Simulation summary

Al1 Cu1 Pt2 (P4/mmm)
functional: PBEsol
DOS within ~0.2 eV of EF: 0.187 states/eV per atom
average electron speed at the Fermi level: 6.036 10⁵ m/s

C6 Cr2 Hf1 Ta3 (C2), nonmagnetic calculation
functional: PBEsol
DOS within ~0.4 eV of EF: 0.645 states/eV per atom
energy difference ΔE relative to the ferromagnetically initialised solution: 170.5 meV per Cr atom

Al1 Ga2 P3 (P3m1)
functional: PBE
lattice parameter along the a axis: 3.893 Å
lattice parameter c: 9.533 Å
D_calc: 3.442 g/cm3
mean nearest-neighbour distance: 2.382 Å
smallest first-neighbour distance of aluminum: 2.381 Å
longest Al–X distance (X = first-shell neighbor): 2.382 Å

S2 Zr1, two-dimensional crystal, +1% uniaxial strain along the shortest lattice vector
functional: HSE06
valence band maximum below the vacuum level: 7.05 eV

La2 N1 P1 (R-3m), -4.5% biaxial strain parallel to (0001)
functional: PBE
DOS within ~0.2 eV of EF: 0.231 states/eV per atom
average electron speed at the Fermi level: 3.481 10⁵ m/s
strain energy Es: 49.21 meV atom⁻¹
average in-plane stress (tensile positive): -7.745 GPa

ordered AlTe0.25Se0.375S0.375 (Cm)
functional: r2SCAN+D3(BJ)
harmonic average of the effective mass of holes over crystal directions: 0.694 m_0

Mg6 S7 Zn1 (R-3m), uniaxial [0001] strain of +2%
functional: PBEsol+D3(BJ)
electron effective mass: 0.40 m_0

Fe1 La1 O6 Sc2 (I-42m)
functional: MACE-MPA-0 (machine-learned potential)
remark: not the ground state; without LO-TO splitting
maximum zone-center phonon frequency (no LO-TO splitting): 776 cm⁻¹